Simulation summary

We ran r2SCAN meta-GGA on LiMnO6Ta2 [R3, #146] and found that its D_calc is 7.79 g/cm³, its energy above the lowest-energy combination of other phases is 98 meV/atom, its cohesive energy is 6.45 eV/atom and its total DOS at the Fermi energy is 0.22 per eV per atom. We ran r2SCAN+rVV10 on MoRbS2Se2Ta [Pmm2, #25] and found that its D_calc is 5.80 g/cm³, its energy above the lowest-energy combination of other phases is -11 meV/atom and its cohesive energy is 4.99 eV/atom.